DFT results

Q: What does PBEsol give for FeNbO$_{4}$ [Cmmm, No. 65] (FM state)?
A: The formation energy from the elements is -2.08 eV atom⁻¹.

Task: estimate the HSE06 result for MnCoO3 [R-3].
Answer: net magnetization 0.00 μ_B/atom
In the lab, it shows a saturation moment per atom of 0.144 μB (ilmenite, extrapolated to 0 K and infinite field).

Task: estimate the PET-OMat-S (machine-learned potential) result for ordered Ge$_{0.5}$Si$_{0.5}$O$_{2}$ [C222$_{1}$, No. 20] (uniaxial strain ε = +2% along [001]).
Answer: energy difference ΔE with respect to the unstrained lattice 0.753 meV/atom and uniaxial stress σ (positive in tension) 0.829 GPa

Task: estimate the PET-OMAD-S (machine-learned potential) result for Ge3Se2Te [Immm] (remark: without LO-TO splitting).
Answer: maximum zone-center phonon frequency (no LO-TO splitting) 149 cm^-1